Q: What does r2SCAN give for diffusion of interstitial cadmium in hexagonal TaN (P-62m) (remark: not checked against measurements; may not be converged with the cell's size)?
A: The solution energy at the highest saddle (against bulk Cd) is 14.39 eV.

Task: estimate the PBEsol on r²SCAN geometries result for Fe migration by the interstitial mechanism in TiB2 (P6/mmm) (remark: not checked against measurements; may not be converged with the cell's size).
Answer: solution energy at the highest saddle (against bulk Fe) 7.67 eV

Q: What does optB86b-vdW on r²SCAN geometries give for diffusion of interstitial chromium in cubic W (Pm-3n) (remark: not checked against measurements)?
A: The solution energy at the highest saddle (against bulk Cr) is 6.22 eV.

Q: What does optB86b-vdW on r²SCAN geometries give for diffusion of interstitial manganese in cubic Nb (Im-3m) (remark: not checked against measurements; a lower path may be missing)?
A: The solution energy at the highest saddle (against bulk Mn) is 2.57 eV.

Task: estimate the RPBE on r²SCAN geometries result for diffusion of interstitial gallium in hexagonal ZrB2 (P6/mmm) (remark: not checked against measurements; may not be converged with the cell's size; a lower path may be missing).
Answer: solution energy at the highest saddle (against bulk Ga) 12.39 eV